Calculated properties

r2SCAN run on zirconium carbide (space group Fm-3m), brittle cleavage parallel to the (111) crystallographic plane, interlayer spacing 1.36 Å at the cut, Zr termination on one face and C on the other (remark: the electronic state may change as the cut opens; r2SCAN probably overstates the clean faces' magnetism) finished: largest atomic magnetic moment (at a rigid opening of 1.05 Å) = 0.37 μB, largest atomic magnetic moment (at a rigid opening of 1.4 Å) = 0.58 μB, largest atomic magnetic moment (at a rigid opening of 1.9 Å) = 0.16 μB, largest atomic magnetic moment (at a rigid opening of 2.6 Å) = 0.91 μB, largest atomic magnetic moment (at a rigid opening of 3.6 Å) = 0.54 μB, largest atomic magnetic moment (rigidly separated, far apart) = 0.52 μB
r²SCAN+rVV10 run on short-circuited Ir(111)/Pca2_1-HfO2(001)/Ir(111) heterostructure, thickness 8 cation planes, fcc-Ir strained in plane to the ferroelectric, atomically sharp interfaces, monodomain, polarization with respect to the cubic fluorite phase (remark: this method missed its lab check; the electrode is strained by up to 6.4%; includes any change in the interface's bonding) finished: change in the electron barrier on polarization switching (pointing away from the electrode minus toward it) = -0.04 eV, change in the electron barrier on polarization switching (pointing away from the electrode minus toward it, scaled to a thick film) = -0.04 eV, effective screening length = -0.003 Å
LDA run on Hf0.5Zr0.5O2:(Lu,Ta) in the polar Pca2₁ phase, on 6.25% and 6.25% of cation sites respectively, σ = 0, single SQS configuration, Hf14Zr14Lu2Ta2O64 (remark: not checked against measurements) finished: lattice constant a = 5.197 Å, lattice constant b = 4.998 Å, lattice constant c = 5.017 Å
r2SCAN run on N at the Mo(110)/Ru(0001) coincidence interface, Γ = 1/1.05 atoms/nm², 15:16 interface supercell, twisted by 24.7°, Ru lattice strained 3% and 0.9% (remark: this method missed its lab check; an idealized interface, with no sites tried inside the Ru) finished: Rice-Wang change in the work of separation per solute atom (negative if embrittling) (solute on the Mo fracture surface) = -1.65 eV, change in the work of separation per area (solute on the Mo fracture surface) = -0.25 J/m²
rev-vdW-DF2 run on clean Cu2O(111), ordered monolayer of the phosphonic acid C12H11O3P (R-PO(OH)2 → RPO3H* + H*, R = biphenyl-4-yl, H* on a surface anion), surface density 4.84 molecules per nm², 3 in each cell (remark: not checked against measurements; a non-stoichiometric surface may be more stable; not every molecule is bonded to the surface; protons moved, so the layer isn't quite the equation's product; includes a rearrangement of the surface) finished: reaction energy per molecule (from the uncoated surface and the gas, negative if favourable) = -2.55 eV, reaction energy per area (from the uncoated surface and the gas, negative if favourable) = -12.3 eV/nm²
HSE06 on r²SCAN geometries run on a-InGaZnO (In:Ga:Zn = 5:1:3), O atom (bonded to 2 In and 1 Ga at 1.82 to 2.20 Å), quenched sample no. 2, free of defects (remark: such values missed their lab check; a learned potential made the glass; the sign means little, as η is near 1) finished: quadrupole coupling C_Q of ¹⁷O = -4.75 MHz
PBEsol on HSE06 geometries run on HZO (space group Pc), V_Zr, polar orthorhombic phase, Hf and Zr in alternate (001) planes, charge -3, spin 1/2, about C1 symmetry, nucleus: Hf with 7 O at 2.01 to 2.28 Å, 2.12 Å from the atom with the most spin (remark: this charge is never the stable one) finished: net spin on the atom (in its Voronoi cell) = -0.007 electrons
PBEsol run on 4H-silicon carbide (space group P6_3mc), Al_i, 4H polytype, charge state +3 finished: distance from Al to C (the 4 nearest C) = 1.89 Å, stretching force constant between Al and C (the 4 nearest C) = 12.3 eV/Å², distance from Al to Si (the 6 nearest Si) = 2.37 Å, stretching force constant between Al and Si (the 6 nearest Si) = 9.2 eV/Å²
HISS run on substitutional nitrogen impurity (N_O) in an amorphous oxide of Ga and Zn in the atomic ratio 5:1, O site with O–Ga bonds of 1.79, 1.88 and 1.91 Å before defect formation, ε_F at the CBM, μ = ½E(N2) and ½E(O2) (remark: a learned potential made the glass; not checked against measurements, and a related check on crystals missed; a single hole may be bound too weakly; one site in one model) finished: formation energy (charge 0) = 4.72 eV
ωB97M-V//PBE0-D3(BJ) run on gas-phase reaction PH2(tBu) + HF → PH2F + isobutane (remark: not checked against measurements; the barrier from the reactants' complex may be much higher) finished: activation enthalpy at 298 K (one step, from separated reactants) = 257.4 kJ/mol, Gibbs energy of activation at 298 K and 1 bar (one step, from separated reactants) = 298 kJ/mol, Gibbs energy of activation at 500 K and 1 bar (one step, from separated reactants) = 327 kJ/mol, Gibbs energy of activation at 700 K and 1 bar (one step, from separated reactants) = 356 kJ/mol
LAK on r²SCAN geometries run on amorphous In-Ga-Zn oxide (In:Ga:Zn = 3:1:2), In atom (bonded to 6 O at 2.07 to 2.62 Å), defect-free, quenched sample 6 (remark: such values missed their lab check, which had only other elements; a learned potential made the glass) finished: quadrupole coupling C_Q of ¹¹⁵In = -209 MHz
r2SCAN run on oxygen vacancy in 10:1:1 amorphous In-Ga-Zn oxide (In:Ga:Zn cation ratio), E_F = E_C, 25 sampled sites capable of trapping electrons (remark: a learned potential made the glass; not checked against measurements) finished: share of sites whose stable charge is +2 = 100 %
RPBE run on gallium phosphide (space group F-43m), [100] tensile deformation with full transverse and shear relaxation finished: true tensile stress (at 30% tensile strain) = 22.1 GPa, true tensile stress (at 32.5% tensile strain) = 22.3 GPa, true tensile stress (at 35% tensile strain) = 22.2 GPa, true tensile stress (at 37.5% tensile strain) = 21.5 GPa
harmonic transition-state theory on r²SCAN+rVV10//rev-vdW-DF2 run on NH2 dissociation to NH + H on Ru(0001) with 5.9 preadsorbed NH per nm², 1.02 nm² of surface per periodic cell (remark: the same calculation in rev-vdW-DF2 missed its lab check on clean surfaces' barriers; counts from the reactant's rearranged layer) finished: log10 of the backward rate constant in s⁻¹ (300 °C, per site at unit coverages) = 2.3
r²SCAN with semicore states run on a-InGaZnO (In:Ga:Zn = 4:2:3), Ga atom (bonded to 4 O at 1.80 to 1.89 Å) (the higher in coupling of 2 such), quenched sample no. 2, free of defects (remark: such values missed their lab check; a learned potential made the glass) finished: quadrupole coupling C_Q of ⁷¹Ga = 17.9 MHz
harmonic transition-state theory on RPBE//rev-vdW-DF2 run on decomposition of adsorbed SiH3SiH2SiH2 to adsorbed SiH3SiH2 and adsorbed SiH2 on Co/Si-terminated CoSi(100) (remark: only an estimate, as no saddle converged) finished: log10 of the backward rate constant in s⁻¹ (300 °C, per site at unit coverages) = 8.4
PBE0-D3(BJ)//ωB97X-D3(BJ) run on the gas-phase dissociation Zn(allyl)Me → Zn(allyl) + CH3 (remark: not checked against measurements) finished: bond dissociation energy at 0 K = 2.91 eV
r²SCAN+rVV10 run on wurtzite GaN with Ca on 16.7% of the cation sites and Zr on 16.7% of the cation sites, stress-free, one quasi-random Ga32Ca8Zr8N48 cell finished: mean Bader charge of Ga = 1.63 e, mean Bader charge of Ca = 1.45 e, mean Bader charge of Zr = 2.27 e, mean Bader charge of N = -1.71 e
PBE0-D3(BJ) run on gaseous ZnF finished: dipole moment = 2.98 D, HOMO energy = -6.91 eV, theoretical HOMO-LUMO gap = 3.27 eV, zero-point energy = 3.6 kJ/mol, standard entropy at 298 K = 233 J/(mol K), harmonic wavenumber of the strongest infrared band = 608 cm-1
RPBE on rescaled r²SCAN geometries run on aluminum (space group Fm-3m), freestanding 1.83 nm (110) film, d = 13 ML, current parallel to [1-10], T = 300 K (remark: not checked against measurements) finished: ballistic conductance per width (Fermi level shifted by -0.2 eV) = 29.6 G₀/nm, ballistic conductance per width (Fermi level shifted by -0.1 eV) = 30.0 G₀/nm, ballistic conductance per width (Fermi level shifted by +0.1 eV) = 34.1 G₀/nm, ballistic conductance per width (Fermi level shifted by +0.2 eV) = 33.8 G₀/nm
HSE06 on r²SCAN geometries run on amorphous In-Ga oxide (In:Ga = 2:1), Ga atom (bonded to 5 O at 1.80 to 2.07 Å), defect-free, quenched sample 1 (remark: such values missed their lab check; a learned potential made the glass) finished: quadrupole coupling C_Q of ⁷¹Ga = -16.8 MHz
rev-vdW-DF2 run on H2S adsorbed on bare tetragonal W2N(001), of the β-Mo2N type, coverage 0.68 per nm², intact (remark: the same calculation in r2SCAN+rVV10 missed its lab check; the clean slab may have lower forms; the surface is metastable, as it has a lower form; at best metastable, as a reacted form is lower in r2SCAN+rVV10; a bond of the surface opens) finished: adsorption energy (negative if bound) = -1.08 eV
B2GP-PLYP-D3(BJ)//ωB97X-D3(BJ) run on dissociative attachment of a free electron to an isolated BrCl molecule to form Br⁻ and Cl (remark: not checked against measurements) finished: thermochemical threshold energy at 0 K = -1.18 eV
r²SCAN with HSE06 band edges run on monoclinic hafnium oxide (space group P2_1/c), C_i, under the most favourable growth conditions for the dopant, Δμ_C = 0 eV relative to the elemental phase (remark: a lower state may be missing; an unsure finite-size correction; not checked against measurements) finished: formation energy with Fermi level at valence band top (charge +4) = -4.91 eV
PBEsol on HSE06 geometries run on diamond cubic Si (space group Fd-3m), interstitial Mn, charge +2, spin 5/2, about Td symmetry, nucleus: Si with 4 Si at 2.35 Å, 4.82 Å from the atom with the most spin, mean of 4 alike finished: net spin on the atom (in its Voronoi cell) = 0.028 electrons
RPBE on r²SCAN geometries run on titanium nitride (space group Fm-3m), Na_Ti (remark: not checked against measurements) finished: solution energy (against bulk Na and bulk Ti) = 3.01 eV
HSE06 on r²SCAN geometries run on a-InGaZnO4 model prepared by cooling at 270 K/ps, O atom (bonded to 2 In, 1 Ga and 1 Zn at 1.88 to 2.36 Å), quenched sample no. 7, free of defects (remark: such values missed their lab check; a learned potential made the glass) finished: quadrupole coupling C_Q of ¹⁷O = 2.93 MHz
r²SCAN-D4//ωB97X-D3(BJ) run on gaseous W(OMe), name: methoxotungsten (remark: not checked against measurements) finished: anion vertical detachment energy = 0.83 eV
rev-vdW-DF2 run on elementary step *MoCl5 + *BH2 → *MoCl4 + *BH2Cl on the Mo(110) surface (remark: this method puts whole depositions too far uphill) finished: reaction energy (each species adsorbed separately) = -0.43 eV
PBEsol ΔSCF on r²SCAN+rVV10 geometries run on a-SiO2 (4.1 Si-CH3/nm²), O atom (in OH; bonded to H, and to Si of the surface) of reacted OH (bonded to the surface, from which CH3 came loose), 0.69 nm⁻² coverage (remark: not checked against measurements; one small patch, and a learned potential made the glass; other products may be lower) finished: core-level O 1s binding-energy shift (relative to O bonded to 2 H in gaseous H2O) = -2.21 eV
LDA on r²SCAN+rVV10 geometries run on free-standing (0001) film of 2 cation layers cut from hexagonal (P-3m1) La2O3, indexing cell: 3.9 × 3.9 × 6.1 Å, adsorbates: none (remark: not checked against measurements) finished: surface energy (mean of both faces) = 1.0 J/m2, energy relative to the bulk hexagonal (P-3m1) phase = 804.5 meV per cation, magnitude of the difference between its faces' vacuum levels = 0.00 eV
transition-state theory with Eckart tunneling on ωB97M-V//ωB97X-D3(BJ) run on gas-phase reaction Ru(C2H5)Cp(CO) + SiH3NHSiH3 → RuH(N(SiH3)2)(C2H5)Cp(CO), second reactant: a molecular model of an imide bridge; surface modeled: silicon nitride (remark: not checked against measurements) finished: log10 of the reaction probability per collision (100 °C, high-pressure limit) = -16.7, log10 of the reaction probability per collision (200 °C, high-pressure limit) = -14.6, log10 of the reaction probability per collision (300 °C, high-pressure limit) = -13.2, log10 of the reaction probability per collision (400 °C, high-pressure limit) = -12.2